First-principles data

PBEsol gives a (010)-oriented AgCu9 surface (C2/m, #12) (7.2 Å film) a calculated VBM–CBM gap of 0.0 eV.
HSE12 gives BaYPt2 (P4/mmm, #123) a calculated VBM–CBM gap of 0.0 eV.